DFT-HSE06 gives Li5Cl3Br2(11-20) in R-3m (5.4 Å thick film) a computed band gap of 5.38 eV. HSE06@PBE predicts that SiGeO4 in F-43m has a computed band gap of 6.23 eV.